Crystal & Space group & Method & Computed smallest direct band-gap energy E_g,dir [eV] \\
\hline
Na₂SnO₂ & P-1 & hybrid DFT (HSE06) & 2.26 \\
AgTi₈O₁₂(SO₄)₇ & P1 & hybrid DFT (HSE06) & 2.60 \\